Calculated properties

Q: What does r2SCAN with spin–orbit coupling give for C3H3Br2Cu2N3 (P63mc)?
A: The SOC-corrected r2SCAN band gap is 0.90 eV.